Calculated properties

Formula	Case	Theory	Remark	Result
aqueous [NiCl4(H2O)2]⁻	octahedral, doublet	B3LYP-D4/C-PCM with no outer waters	-	largest harmonic vibrational wave number ν̃ 3807 1/cm
(111) surface of germanium with every outermost atom terminated by a single hydrogen atom	etch step (*Ge)SiCl3 + HF(g) + H2O(g) → *GeH + H2O(g) + SiCl3F(g) (HF breaking the last Si-Ge back bond, with H2O as the proton's relay), supercell cross-section 1.25 nm²	HSE06-D3(BJ)//r²SCAN+rVV10	its k-points omit Γ, so the gap may be too wide	calculated E_gap (thin slab, incl. surface states, before reaction) 1.82 eV; HOMO level of the slab before the etch step (E_vac = 0) -5.17 eV; slab LUMO energy vs. vacuum before the reaction step -3.35 eV; calculated electronic gap of the thin product slab (surface states included, no gas-phase products present) 1.82 eV; slab HOMO energy vs. vacuum after reaction, with any gas-phase product removed -4.86 eV; lowest unoccupied energy level of the slab relative to vacuum after the reaction step and removal of any gaseous product -3.04 eV
clean NiSi(010) slab (Miller indices referred to the Pnma cell with b shortest)	C atom (bonded to H, 2 C and Mg; one of 5 alike) of adsorbed MgCp2 (with a ligand detached from its metal), coverage = 0.89/nm2	r²SCAN+rVV10	the thin slab distorts; the surface is metastable, as it has a lower form; partly dissociated, with a bond stretched by over 18%; at best metastable, as a reacted form is lower	bonded C–H distance 1.08 Å; C–C bond length 1.42 Å; bonded C–Mg distance 2.36 Å; height along the surface normal, measured from the adsorbate-free slab's topmost heavy atom 4.6 Å
HBr/m-WO₃(001) at a coverage of 0.9 HBr per nm², starting from the clean surface	1.08 nm^2 surface supercell	r²SCAN+rVV10	-	avg. Bader partial charge, added H on 1 O 0.60 e; average H-O distance for added H with 1 bonded O neighbors 1.026 Å